Pb4SnTeS4 (No. 160); r2SCAN+rVV10; magnetic moment: 0.00 μB/atom
CuSe3Br (No. 53); r2SCAN+rVV10; magnetic moment: 0.00 μB/atom
GdScS3 (No. 62); DFT (r2SCAN) (remark: the magnetic order is undecided); magnetic moment: 0.00 μB/atom
Ac4GeSe3 (I4/mmm); r2SCAN+rVV10; magnetic moment: 0.00 μB/atom
Ce2CuGe (No. 31); DFT (r2SCAN); magnetic moment: 0.75 μB/atom
Co8Pt (No. 139); r2SCAN+rVV10; magnetic moment: 1.72 μB/atom
GaTiSbO6 (P42nm); DFT (r2SCAN); magnetic moment: 0.00 μB/atom
Hf3Si2 (No. 127); r2SCAN+rVV10; magnetic moment: 0.00 μB/atom
Y4CuS3 (R-3m); DFT (r2SCAN); magnetic moment: 0.00 μB/atom
PbY4Te3 (No. 139); r2SCAN+rVV10; magnetic moment: 0.00 μB/atom
La4Pt2Bi (I-42d); DFT (r2SCAN); magnetic moment: 0.00 μB/atom
Ga2GeSe (No. 115); r2SCAN+rVV10; magnetic moment: 0.00 μB/atom
PbSnS2 (Pmc21); HSE06+D3; magnetic moment: 0.00 μB/atom
HfNiIr2 (No. 123); DFT (r2SCAN); magnetic moment: 0.00 μB/atom
Ta5B2P (No. 140); DFT (r2SCAN); magnetic moment: 0.00 μB/atom
TaNi2Ru (No. 123); DFT (r2SCAN) (remark: the magnetic order is undecided); magnetic moment: 0.14 μB/atom
CdZn2Te2Se (No. 36); r2SCAN+rVV10; magnetic moment: 0.00 μB/atom
Fe5Ge (C2/m); DFT (r2SCAN); magnetic moment: 2.12 μB/atom
AgAuS2 (No. 12); DFT (r2SCAN); magnetic moment: 0.00 μB/atom
LiSc4O5 (No. 87); DFT (r2SCAN); magnetic moment: 0.00 μB/atom
PuPd8 (No. 139); DFT (r2SCAN) (remark: the magnetic order is undecided); magnetic moment: 0.00 μB/atom
SrCu4F12 (C2/m); r2SCAN+U; magnetic moment: 0.00 μB/atom
Mg2CdTeSe2 (P3m1); r2SCAN+rVV10; magnetic moment: 0.00 μB/atom
La2MoO6 (I41/acd); DFT (r2SCAN); magnetic moment: 0.00 μB/atom
BaLa2Mn6Si6 (No. 139); DFT (r2SCAN); magnetic moment: 0.00 μB/atom
InAl31Ge16Te16 (No. 3); HSEsol; magnetic moment: 0.00 μB/atom
La3N2 (No. 12); r2SCAN+rVV10 (remark: the magnetic order is undecided); magnetic moment: 0.26 μB/atom
CdMn23F48 (No. 1); r2SCAN+U; magnetic moment: 0.07 μB/atom
TiNbN2 (No. 123); DFT (r2SCAN); magnetic moment: 0.00 μB/atom
LiNiBi2 (No. 164); DFT (r2SCAN); magnetic moment: 0.00 μB/atom
Zr2Be2Zn (No. 127); DFT (r2SCAN); magnetic moment: 0.00 μB/atom
Bi2Sn3Te2S4 (No. 166); r2SCAN+rVV10; magnetic moment: 0.00 μB/atom